Simulation summary

In3P2Sb [Cm, monoclinic], tin replacing indium (site 1 of 6), site fraction 1/18 by HSE06 hybrid DFT -> computed E_gap (HOMO-LUMO) 0.000 eV